Calculated properties

DyMnGa (space group P-62m) / r2SCAN / average Bader volume per Dy atom: 18.0 Å3 / average Bader volume per Mn atom: 18.1 Å3 / average Bader volume per Ga atom: 25.0 Å3